Calculated properties

Compound & Symmetry & Functional & Remark & Excess enthalpy over a mechanical mixture of R-3 NiAl$_{6}$ and R-3 CuAl$_{6}$ [meV per atom] \\
\hline
CuNiAl$_{12}$ & R-3, rhombohedral & DFT (LDA) & doubtful: it includes the strain energy of another functional's geometry & -0.401 \\